DFT results

compound; symmetry; theory; remark; result
bilayer of TiCl₂; -; r2SCAN+rVV10; this method failed a lab check: normal stiffness; layer-breathing force constant per unit area (Kz) 45.7 GPa/nm
delafossite PtCoO₂(0001)/post-perovskite CaPtO₃(110) stack; -; r2SCAN+rVV10 with HSE06 band edges; this method failed a lab check: a barrier's change between two metals on one substrate; "Schottky barrier height for electrons 2.16 eV; Schottky barrier height for holes 0.953 eV"
Ta(110) on top of SrHfO₃(001) (orthorhombic perovskite structure); -; r2SCAN+rVV10; this method failed a lab check: a work of adhesion's change between two substrates; "interfacial work of separation 2.17 J/m2; adhesion work (no more than twice the surface energy of the metal) 2.17 J/m2; equilibrium wetting angle θeq 104 degrees"
B1 NaI(100)/tetragonal CdZnTe₂(100) [zincblende (110)] heterointerface, fit 3; -; r2SCAN+rVV10 with HSE06 band edges; -; "ΔEv (NaI relative to CdZnTe₂) -1.30 eV; ΔEc (NaI relative to CdZnTe₂) 1.64 eV"
VRhO₄; I4₁md, tetragonal; r2SCAN; -; net magnetization 0.00 μB per atom
cubic Fe(110)/tetragonal MgF₂(101) stack, fit 2; -; r2SCAN+rVV10 with HSE06 band edges; this method failed a lab check: a barrier's change between two metals on one substrate; "Schottky barrier height for electrons 3.14 eV; Schottky barrier height for holes 6.49 eV"
hexagonal BN(0001)/hexagonal Si₃N₄(0001) heterointerface, fit 2; -; r2SCAN+rVV10 with HSE06 band edges; -; "ΔEv (BN relative to Si₃N₄) 0.189 eV; ΔEc (BN relative to Si₃N₄) -0.0847 eV"
Al₀.₈P₀.₂O₁.₇/GaN interface; -; dielectric-dependent PBE0; a learned potential made the glass; theoretical energy gap of the insulator 8.12 eV
monoclinic MoO₂(010) on SnSe(100) (Pnma); -; r2SCAN+rVV10; -; "shortest interfacial contact distance 2.66 Å; interface dipole 1.48 eV"
cubic TiRu(100) on tetragonal SnO₂(100), fit 2; -; r2SCAN+rVV10; this method failed a lab check: work of separation; interfacial work of separation 4.40 J/m2
InGeSbO₆; P321, trigonal; HSE06; -; theoretical direct gap Eg^dir 3.54 eV
Fm-3m Au(111) on Pnma GeSe(100); -; r2SCAN+rVV10 with HSE06 band edges; this method failed a lab check: a barrier's change between two metals on one substrate; "Schottky barrier height for electrons 0.814 eV; Schottky barrier height for holes 0.517 eV"